DFT results

Hf(0001) on TiSi2(001) (C49 structure) by r2SCAN+rVV10 -> interface distance d_int 2.01 angstrom
amorphous Ge0.7Hf0.3O2 on monolayer MoTe2 by DFT-r2SCAN (remark: a learned potential made the glass; this method failed its lab check) -> insulator mass density ρ 4.698 g/cc, ε∞ of the gate dielectric 2.821
CuInSe₂(110)/Ge(110) interface by r2SCAN+rVV10 with HSE06 band edges (remark: this method missed its lab check) -> CBO (CuInSe₂ relative to Ge) -0.74 eV [measured: the interface of Ge with CuInSe2: conduction band offset = 0.25 eV (in size, amorphous Ge on fractured CuInSe2, staggered gaps, photoemission)]
Fd-3m MgAl2O4(100) on Fm-3m Al(100) by r2SCAN+rVV10 (remark: this method missed its lab check) -> static relative permittivity of the film normal to the interface 7.96
PdCoO₂(011̄2)/CoSi(110) by r2SCAN+rVV10 -> W_sep 2.28 J/m2, minimum atom–atom distance between film and substrate 1.73 angstrom, contact potential difference V_CPD -0.10 eV
trigonal La₂O₃(0001)/ZrN(100) by r2SCAN+rVV10 (remark: this method missed its lab check) -> static relative permittivity of the film normal to the interface 25.1
film of Mg₂Ta₂O₇ on 4H-SiC by DFT-r2SCAN (remark: a learned potential made the glass) -> insulator mass density ρ 5.993 g/cc, ε∞ of the gate dielectric 3.487
HfN(100)/ML SnSe₂ junction by r2SCAN+rVV10 with HSE06 band edges (remark: the sheet didn't stay whole; this method failed a lab check: a barrier's change between two contacts, against spectra) -> electron barrier height 0.056 eV, hole barrier height 1.379 eV
AuSn₄(010) deposited on TiS₃(101̄) by r2SCAN+rVV10 with HSE06 band edges (remark: this method failed a lab check: a barrier's change between two metals on one substrate) -> electron barrier height 0.26 eV, hole barrier height 0.83 eV
GeS(100)/HfS₂(0001) by r2SCAN+rVV10 -> W_sep 0.33 J/m2, minimum atom–atom distance between film and substrate 3.17 angstrom, interfacial dipole shift -0.31 eV
cubic GeTe(100)/CaTe(100) by r2SCAN+rVV10 -> W_sep 0.39 J/m2, minimum atom–atom distance between film and substrate 2.92 angstrom, interfacial dipole shift 0.35 eV
ZrSiO₄(101) covered by Cr(110) by r2SCAN+rVV10 with HSE06 band edges -> electron barrier height 2.23 eV
CrSb(0001)/cubic ZrO₂(111) by r2SCAN+rVV10 (remark: this method failed a lab check: work of separation) -> W_sep 1.23 J/m2
Pnma Cr3C2(001) on Pmmn Cu3Sn(001) by r2SCAN+rVV10 -> W_sep 2.99 J/m2, minimum atom–atom distance between film and substrate 2.46 angstrom, contact potential difference V_CPD 0.11 eV
the interface of Y3Si5(0001) on Si(111) by DFT-r2SCAN (remark: an idealized interface; this method failed its lab check) -> n-type SBH 0.10 eV, φB,p 0.68 eV
HoAs(100)/TaVO₅(100) by r2SCAN+rVV10 (remark: this method failed a lab check: work of separation) -> W_sep 0.50 J/m2
β-gallia-type Ga₂O₃(010) covered by Al(111) by r2SCAN+rVV10 with HSE06 band edges -> electron barrier height 0.53 eV
CuAl(001)/InGaP₂(100) [zincblende (110)] by r2SCAN+rVV10 -> minimum atom–atom distance between film and substrate 2.27 angstrom, interfacial dipole shift 0.02 eV
Ni₂B(101) covered by CuZn(110) by r2SCAN+rVV10 -> W_sep 3.67 J/m2, adhesion work (no more than twice the surface energy of the metal) 3.23 J/m2, Young's contact angle 0 °, interface distance d_int 1.72 angstrom
AuSn(101̄0)/LaP(100) by r2SCAN+rVV10 -> minimum atom–atom distance between film and substrate 2.51 angstrom, interfacial dipole shift 0.90 eV
ScRh₃(110)/CaPdF₆(011̄2) by r2SCAN+rVV10 (remark: this method failed a lab check: work of separation) -> W_sep 4.62 J/m2
Cd/SiGe(001) Schottky contact by DFT-r2SCAN -> γ_int 0.65 J/m2
interface of In₀.₁₈₇₅Al₀.₇₅Ga₀.₀₆₂₅N with Ga₀.₄₃₇₅Al₀.₅₆₂₅N, strained to GaN (101̄0) by HSE06 + spin-orbit coupling (remark: this method failed a lab check: barrier for holes) -> VBO (In0.1875Al0.75Ga0.0625N relative to Ga0.4375Al0.5625N) -0.062 eV
interface of BaTiO₃ with BiScO₃, strained to BaTiO₃ (001) by a dielectric-dependent hybrid + spin-orbit coupling -> VBO (BaTiO₃ relative to BiScO₃) -0.690 eV, calculated band gap Eg of BaTiO₃ 3.187 eV, calculated band gap Eg of BiScO₃ 3.520 eV